First-principles data

| Compound | Symmetry | Case | Theory | Average nearest-neighbor distance [Å] | ⟨d_NN⟩ (Zr site, 6-fold coordination) [Å] |
|---|---|---|---|---|---|
| Zr2S3Se | P3m1 | on the lattice of Mo2S3Se | PBE+D3(BJ) | 2.512 | 2.532 |